cubic manganese hexafluorozirconate, (001)-plane biaxial strain: +0.5%; r²SCAN; softest optical mode frequency at q = 0 (negative if unstable): 16.01 cm⁻¹
tetragonal AuMoZr2 [P4/mmm]; HSE06; softest optical mode frequency at q = 0 (negative if unstable): 91.08 cm⁻¹
Mn6InGaC2 [Fm-3m], -1% uniaxial strain along [001]; PBEsol; softest optical mode frequency at q = 0 (negative if unstable): 115.0 cm⁻¹
tetragonal Cl2K4O [I4/mmm]; N12; softest optical mode frequency at q = 0 (negative if unstable): 40.04 cm⁻¹
rock-salt ScS [Fm-3m], -0.75% uniaxial strain along [001]; SOGGA; softest optical mode frequency at q = 0 (negative if unstable): 331.6 cm⁻¹
trigonal Ag2Ga2LaSr [P-3m1], +2.4% uniaxial strain parallel to [11-20]; HSE12; softest optical mode frequency at q = 0 (negative if unstable): 71.96 cm⁻¹
HfSi4C5 [Cm], on the lattice of GeSi4C5; PBEsol (remark: doubtful: a control may not isolate what it is meant to, or may not be quite as described); softest optical mode frequency at q = 0 (negative if unstable): -340.7 cm⁻¹
CdPb2Se3 [P-3m1]; vdW-DF-C09; softest optical mode frequency at q = 0 (negative if unstable): 53.28 cm⁻¹